Simulation summary

Task: estimate the MGGAC result for rhombohedral BiCd$_2$AcO$_6$ (space group R3).
Answer: directional harmonic mean hole mass ⟨1/m$_h$*⟩⁻¹ 2.700 mₑ

Q: What does r2SCAN give for orthorhombic Ta$_6$V$_2$HfC$_6$ (space group Immm)?
A: The DOS within ~0.4 eV of E$_F$ is 0.431 states/eV per atom.

Task: estimate the r2SCAN+D3(BJ)-ATM result for cubic VCs$_3$Te$_4$ (space group I-43m).
Answer: V/N 46.4 Å3/atom

Q: What does r2SCAN+D3(BJ) give for HfZr2Se6 (space group P-31c) (-1% biaxial strain in the (0001) plane)?
A: The theoretical lowest direct bandgap is 1.249 eV.

Q: What does r2SCAN give for orthorhombic CuCo$_3$Hf$_8$ (space group C222)?
A: The theoretical density is 12.93 g/cm³, the mean nearest-neighbour (NN) spacing is 2.664 Å, the lattice parameter along the a axis is 5.444 Å, the b lattice parameter is 8.909 Å, the unit-cell parameter c is 8.837 Å and the ⟨d⟩ from the Hf site to its 15 NNs is 3.132 Å.

Task: estimate the PBEsol result for tetragonal Mg$_2$Ba$_2$As$_2$O (space group I4/mmm).
Answer: theoretical bandgap 0.23 eV

Task: estimate the HSE06 result for orthorhombic Al$_2$STe$_2$ (space group Imm2).
Answer: θ$_D$ from the mean sound velocity 223.0 K

Task: estimate the PBEsol+DMFT result for cubic Zn$_7$Ru (space group Fm-3m) (uniaxial strain ε = -2% along [001]).
Answer: maximum long-time d-shell magnetic moment in the paramagnetic phase 0.126 μB, largest instantaneous d-shell moment m$_{inst}$ 1.329 μB and quasiparticle mass renormalization 1.095